DFT results

crystal  symmetry  functional  effective mass of electrons [m_e]
C₁₅H₁₃ClN₂O₂S  P-1, no. 2  r²SCAN+rVV10  7.10